Calculated properties

[PBEsol ΔSCF on r2SCAN+rVV10 geometries] amorphous SiO₂ with 4.1 OH groups/nm², Cl atom (in Cl3Si2; bonded to Si; one of 3 alike) of the adsorbed product of the step O-H* + (O)2Si(SiCl3)Cl* → (O)3Si(SiCl3)* + HCl (earlier: Si2Cl6 binds at O-H and loses Cl as HCl, then the grafted group loses Cl as HCl to another O-H; SiCl3 = trichlorosilyl), coverage 0.69 per nm² (remark: its lab check passed, but had no case like this; one small patch, and a learned potential made the glass; the surface is metastable, as it has a lower form; the product may have lower forms): Cl 2p3/2 XPS peak position on a binding-energy scale zeroed at the adsorbate-free surface's vacuum level and calibrated with one measured line = 205.82 eV
[LC-ωPBE-D3(BJ)/SMD//B3LYP-D4 with no outer waters] aqueous equilibrium [FeCl4]⁻ + Cl⁻ + H2O ⇌ [FeCl5(H2O)]²⁻ (remark: the same calculation in ωB97M-V/SMD missed its lab check; the method's mean absolute error on like measurements is 8.8 log units): log10 of the association constant at 25 °C = -8.1
[HSE06 on r2SCAN+rVV10 geometries] perovskite polymorph of LaAlO₃, (001) film at +3% biaxial strain, space group Imma (remark: not checked against measurements): calculated energy gap = 4.80 eV
[r2SCAN] the (10-11) twin boundary in WC-type TaN (remark: not checked against measurements): separation energy = 4.86 J/m^2
[ωB97M-V//ωB97X-D3(BJ)] gas-phase dissociative ionization e⁻ + SiCl3(NHtBu) → SiCl2(NHtBu) + Cl⁺ + 2 e⁻ (remark: not checked against measurements): E_th (thermochemical, 0 K) = 17.83 eV
[r2SCAN] diamond-structure Ge (Fd-3m) in which Te replaces 1.56% of the atoms (N_Te = 6.8×10²⁰ cm⁻³), periodic array of neutral dopants, at the undoped r2SCAN lattice (remark: not checked against measurements; rough, as the carriers share unlike valleys): calculated lattice-strain contribution to the doping-induced band gap change = -0.054 eV
[rev-vdW-DF2] an adlayer of SiH3 on Si-terminated MnP-type RhSi(011) (axes b < a < c), 1.58 nm² cell (remark: at best metastable in rev-vdW-DF2): work function at a coverage of 0.6 per nm² = 4.77 eV, average net Bader charge on each adsorbate at 0.6 nm^-2 = 0.23 e, work function at a coverage of 8.2 per nm² = 4.88 eV, average net Bader charge on each adsorbate at 8.2 nm^-2 = 0.11 e, work function at a coverage of 8.8 per nm² = 4.96 eV, average net Bader charge on each adsorbate at 8.8 nm^-2 = 0.14 e
[PBE0-D3(BJ)] gaseous Si(CF3)Cl3: d(Si-C), centre to ligand = 1.930 angstrom, d(Si-Cl), centre to ligand = 2.018 angstrom, IAO atomic charge at the Si center = 1.09 e, QTAIM charge on the central Si = 2.91 e